DFT results

- ScBr3 (R-3, rhombohedral), isolated sheet, layer count 2: rVV10 VBM depth below vacuum 7.2 eV
- SnZrSr2O6(0 1 0) (P2_1/c, monoclinic), film thickness 11.5 Å: r2SCAN+D3(BJ)-ATM VBM depth below vacuum 6.2 eV
- Al2SbBi(1 1 0) (I-42d, tetragonal), film thickness 4.4 Å: HSE06 hybrid DFT VBM depth below vacuum 5.3 eV
- SnPbO3(11-20) (R-3c, rhombohedral), film thickness 11.6 Å: GGA-PBEsol VBM depth below vacuum 5.7 eV
- Sb3AsSe6 (P2_1/m, monoclinic), isolated sheet, 1 ML: HISS VBM depth below vacuum 5.6 eV
- Ga6Se5S, neutral selenium vacancy (VSe) (site 4 of 5) in a sheet, simulation box of 36 atoms: DFT-LDA VBM depth below vacuum 5.5 eV
- SnIn2S(1 1 0) (I-42d, tetragonal), film thickness 8.8 Å: r2SCAN meta-GGA VBM depth below vacuum 4.8 eV
- Zn5SSe3Te (R3m), (11-20) surface, 8.0 Å film: HSE12 VBM depth below vacuum 6.3 eV
- Y2CF2, (11-20) slab, ≈7-Å-thick layer with the outermost Y substituted by Lu, indices in the ordered crystal's lattice basis: GGA-PBEsol VBM depth below vacuum 3.4 eV
- HfSn2F8, lead dopant on a tin site (PbSn) in a sheet, 1 out of 8: GGA-PBEsol (remark: doubtful) VBM depth below vacuum 6.4 eV
- ordered In0.8Ga0.2P0.2As0.8(0 1 0) (Cm, monoclinic), film thickness 4.2 Å: HSE06 hybrid DFT VBM depth below vacuum 5.6 eV
- ZnBaSi(11-20) (P6_3/mmc, hexagonal), film thickness 4.3 Å: BEEF-vdW VBM depth below vacuum 3.0 eV
- CuBaSb(11-20) (P6_3/mmc, hexagonal), film thickness 9.1 Å: N12 VBM depth below vacuum 3.0 eV
- SnPb3S4(0 1 0) (C2/m, monoclinic), film thickness 8.3 Å: r2SCAN meta-GGA VBM depth below vacuum 4.6 eV
- AgMgCl3(10-10) (P-31m, trigonal), film thickness 11.4 Å: r2SCAN meta-GGA VBM depth below vacuum 7.5 eV
- ordered HfS1.75Se0.25, neutral sulfur vacancy (VS) (site 2 of 7) in a sheet, simulation box of 36 atoms: HSE12 VBM depth below vacuum 4.9 eV
- CrLiCs2Br6(11-20) (P-3m1, trigonal), film thickness 11.2 Å: BLYP VBM depth below vacuum 5.4 eV
- Zn2MgTe3(0 1 0) (Cc, monoclinic), film thickness 13.2 Å: HSE06 hybrid DFT VBM depth below vacuum 5.9 eV
- ordered CdS0.2Se0.8(1 0 0) (I-4m2, tetragonal), film thickness 4.3 Å: HISS VBM depth below vacuum 6.6 eV
- ReTl2Cl2Br4(0 0 1) (C2/m, monoclinic), film thickness 11.8 Å: r2SCAN meta-GGA (remark: not the ground state) VBM depth below vacuum 6.1 eV
- Cs3Cl2Br(10-10) (P-3m1, trigonal), film thickness 8.6 Å: GGA-PBEsol VBM depth below vacuum 5.2 eV
- AgK4Cl5(1 1 0) (I4, tetragonal), film thickness 13.5 Å: sX-LDA VBM depth below vacuum 6.0 eV
- MnFrBr3(10-10) (P6_3/mmc, hexagonal), film thickness 19.8 Å: r2SCAN meta-GGA (remark: not the ground state) VBM depth below vacuum 5.0 eV
- BiCuBaSe3(0 1 0) (P2_1/m, monoclinic), film thickness 4.2 Å: r2SCAN meta-GGA VBM depth below vacuum 4.5 eV
- BaS3(1 0 0) (Aea2, orthorhombic), film thickness 10.3 Å: r2SCAN meta-GGA VBM depth below vacuum 4.5 eV
- CdHg2S2Se (Cmc21), (010) surface, 10.9 Å film: N12-SX VBM depth below vacuum 5.9 eV
- In5N2PAs2(11-20) (R3m, rhombohedral), film thickness 3.9 Å: r2SCAN+SOC VBM depth below vacuum 5.4 eV
- CuScBaTe3(0 1 0) (P2_1/m, monoclinic), film thickness 8.5 Å: GGA-PBEsol VBM depth below vacuum 4.6 eV
- Ba2NbN3 (C2/c), (001) surface, 6.6 Å film: HSE06 hybrid DFT VBM depth below vacuum 4.0 eV
- RhPoBr, isolated sheet: HSE06 hybrid DFT VBM depth below vacuum 5.9 eV
- Ti2HfGeO8(0 1 0) (Immm, orthorhombic), film thickness 9.7 Å: HISS VBM depth below vacuum 9.1 eV
- RuSe2(0 0 1) (Pa-3, cubic), film thickness 9.0 Å: r2SCAN meta-GGA VBM depth below vacuum 5.1 eV